First-principles data

Calculations on an oxygen divacancy in θ-Al<sub>2</sub>O<sub>3</sub> [No. 12] (charge -1, spin 1/2, on the O site with 3 Al at a mean 1.83 Å and the O site with 3 Al at a mean 1.79 Å, about C1 symmetry, nucleus: O with 4 Al at 1.79 to 2.07 Å, 2.07 Å from the atom with the most spin) with HSE yield an isotropic ¹⁷O hyperfine coupling a of -36.6 MHz, an axial ¹⁷O hyperfine coupling b (A∥ = a + 2b) of -4.56 MHz, a quadrupole coupling eQVzz/h of ¹⁷O of -1.70 MHz, a field-gradient asymmetry η of 0.22, a net spin on the atom (in its Voronoi cell) of 0.034 electrons and a net s spin on the atom (in its PAW sphere) of 0.004 electrons.